transfer of CH2CHCHCH2 from adsorbed Ru(CH2CHCHCH2) to the Ru(10-15) surface, leaving a Ru adatom
functional: harmonic transition-state theory on r2SCAN+rVV10//rev-vdW-DF2
remark: the same calculation in rev-vdW-DF2 missed its lab check on barriers
log10 of the forward rate constant in s⁻¹ (200 °C): 3.0
log10 of the forward rate constant in s⁻¹ (300 °C): 4.8
log10 of the forward rate constant in s⁻¹ (400 °C): 6.0
log10 of the backward rate constant in s⁻¹ (300 °C, per site at unit coverages): 3.7

interstitial oxygen in amorphous indium gallium zinc oxide (In:Ga:Zn = 1:2:1), at a site where it rests at charge 0 as a peroxide ion, with O bonded to Zn at 2.04 Å, Zn at 2.04 Å, Zn at 2.05 Å, and O bonded to Ga at 2.01 Å, In at 2.20 Å, Fermi level at the conduction band minimum, against ½O2
functional: HSE06 (relaxed in HSE06)
remark: a learned potential made the glass; not checked against measurements, and a related check on crystals missed; one site in one model; includes a lasting rearrangement of the glass
formation energy (charge -2): -1.53 eV